Compound, Space group, Case, Theory, Result, expt.
KNa4Ca4V4O16F, I-4, -, r2SCAN, atomic volume 13.5 A^3/atom, -
rhombohedral ZnGaAsS, R3m, -, QSGW with the vertex, fundamental gap from vertex-corrected quasiparticle self-consistent GW 2.38 eV; minimum direct band gap from QSGW with vertex corrections 2.38 eV, -
monoclinic ZnTiO₃, C2/m, -, HSE06, calculated band gap 3.68 eV, ZnTiO3 (R-3): band gap = 3.06 eV
orthorhombic VCoB₃, Cmcm, -, r2SCAN, magnetic moment 0.00 μ_B/atom, -
tetragonal LaCrO₄, I4₁/amd, -, r2SCAN+U, heat of formation -2.79 eV/atom, -
tetragonal CdGa₂SiP₄, I4̄2m, -, r2SCAN, signed distance to the hull of all other phases (positive above) 13 meV atom⁻¹, -
rhombohedral BiGaO₂, R3̄m, -, r2SCAN, atomic volume 14.4 A^3/atom, -
orthorhombic Cs₃TaTe₄, Pnma, NM calculation, r2SCAN+rVV10, density 4.92 g/cc; cohesive energy (E_coh) 3.61 eV/atom, -